Calculated properties

Within PBEsol on HSE06 geometries, a missing nitrogen atom paired with a silicon atom occupying a boron lattice site in c-BN (charge -1, spin 1/2, about C1 symmetry, nucleus: B with 3 N at 1.54 to 1.56 Å and 1 Si at 2.14 Å, with the most spin) is found to have an isotropic ¹¹B hyperfine coupling a of 160 MHz, an axial ¹¹B hyperfine coupling b (A∥ = a + 2b) of 25.9 MHz, a quadrupole coupling eQVzz/h of ¹¹B of 0.41 MHz and a net spin on the atom (in its Voronoi cell) of 0.342 electrons.